Simulation summary

ordered Mg0.25Zn0.75O in Amm2, +1% [100] uniaxial strain | DFT-PBEsol | maximum first-shell bond length around zinc 2.023 angstrom | average lateral strain -0.477 %